## triclinic OsMg2TlO6 [P-1]
HSE06 results
calculated minimum direct energy gap: 1.60 eV
crystal density: 7.44 g/cm3
energy relative to competing phases: 42 meV per atom

## Mn3O4F2 [P42/mnm]
r2SCAN+U results
total magnetic moment per atom: 1.22 μB per atom

## Ni3Pd4Cu [P4mm]
PBEsol+DMFT at 600 K with a fixed double counting, paramagnetic results
DMFT gap in the paramagnetic phase: 0.0 eV
effective mass enhancement from dynamical mean-field theory: 2.08
linear specific-heat coefficient γ (DMFT, per f.u.): 93.0 mJ/(mol K²)
maximum DMFT instantaneous local moment √⟨m_z²⟩: 1.08 μB
largest long-lived local moment along one axis in paramagnetic DMFT: 0.57 μB

## monoclinic BaSr5Zr6B12O36 [C2]
r2SCAN results
high-frequency dielectric constant ε∞ (r2SCAN): 3.21

## tetragonal Ir3Cr2Ti [P4_2/mcm]
r2SCAN results
crystal density: 14.35 g/cm3
energy relative to competing phases: 21 meV per atom
cohesive energy per atom: 6.01 eV atom⁻¹
D(EF): 0.77 per eV per atom

## orthorhombic PdSi3 [Pmc2_1], ISPIN = 1
r2SCAN results
V/N: 17.8 Å³ per atom

## La2Nb2O7 [Fd-3m]
r2SCAN results
crystal density: 6.30 g/cm3
energy relative to competing phases: 92 meV per atom
cohesive energy per atom: 6.94 eV atom⁻¹
D(EF): 0.04 per eV per atom

## trigonal CoZnO2 [P3m1]
r2SCAN+U results
ΔHf: -1.47 eV atom⁻¹

## monoclinic VSBr [P2_1/m], (102) facet
r2SCAN+rVV10 results
specific surface energy: 0.25 J m-2

## rhombohedral Mn2GeSe5 [R-3m]
r2SCAN+rVV10 results
remark: the magnetic order is undecided
largest atom-resolved magnetic moment: 3.77 μB
magnetization: 0.43 T
absolute spin polarisation at the Fermi level: 66 %
energy gain of the FM state over the most stable alternative spin configuration: 1 meV per magnetic atom

## triclinic NbAlInTe5 [P-1]
r2SCAN+rVV10 results
V/N: 32.5 Å³ per atom

## trigonal Si3N4 [P-3m1], (0001) facet
r2SCAN results
ionization potential (IP): 7.07 eV

## La2Tc2O7 [Fd-3m], (211) surface
r2SCAN results
specific surface energy: 1.53 J m-2

## trigonal CoBi2Te5 [P-3]
r2SCAN+rVV10 results
crystal density: 7.34 g/cm3
energy relative to competing phases: 52 meV per atom
cohesive energy per atom: 3.01 eV atom⁻¹
D(EF): 0.23 per eV per atom

## monoclinic Al3Mn20C6 [C2]
r2SCAN results
crystal density: 6.54 g/cm3
energy relative to competing phases: 105 meV per atom
cohesive energy per atom: 4.20 eV atom⁻¹
D(EF): 0.69 per eV per atom

## rhombohedral CuBiO3 [R3c]
r2SCAN+U results
maximum altermagnetic splitting ΔE_max: 0.30 eV
average altermagnetic (AM) splitting of opposite-spin bands: 0.049 eV
stabilization energy of the best altermagnetic state over the best non-altermagnetic state: 95.7 meV per magnetic atom

## monoclinic Au2Ni2Se5 [Pm]
r2SCAN+rVV10 results
total magnetic moment per atom: 0.00 μB per atom

## tetragonal Zn4RuLa2 [P4/nmm]
r2SCAN results
V/N: 19.9 Å³ per atom

## tetragonal AgCuPd4Ni2 [P4/mmm]
r2SCAN results
crystal density: 10.70 g/cm3
energy relative to competing phases: 25 meV per atom
cohesive energy per atom: 4.09 eV atom⁻¹
D(EF): 0.53 per eV per atom

## orthorhombic MoMnN [Pmn2_1], double counting: following, bands: r2scan, kelvin: 600
r2SCAN+DMFT at 600 K, paramagnetic results
DMFT gap in the paramagnetic phase: 0.0 eV
largest long-lived local moment along one axis in paramagnetic DMFT: 2.39 μB
maximum DMFT instantaneous local moment √⟨m_z²⟩: 2.93 μB

## rhombohedral Bi12Rh3V [R-3]
r2SCAN+rVV10 results
largest atom-resolved magnetic moment: 2.15 μB
magnetization: 0.00 T
absolute spin polarisation at the Fermi level: 0.00 %
energy gain of the FM state over the most stable alternative spin configuration: -18 meV per magnetic atom

## orthorhombic SnCu3 [Pmma], (100) facet
PBEsol results
specific surface energy: 0.97 J m-2

## rhombohedral Ti8K7Te16 [R-3m], double counting: fixed, bands: pbesol, kelvin: 600
PBEsol+DMFT at 600 K with a fixed double counting, paramagnetic results
DMFT gap in the paramagnetic phase: 0.0 eV
effective mass enhancement from dynamical mean-field theory: 1.68
linear specific-heat coefficient γ (DMFT, per f.u.): 142.0 mJ/(mol K²)
largest long-lived local moment along one axis in paramagnetic DMFT: 0.62 μB
maximum DMFT instantaneous local moment √⟨m_z²⟩: 1.64 μB

## orthorhombic ZrAsTe [Immm]
r2SCAN+rVV10 results
ΔHf: -1.04 eV atom⁻¹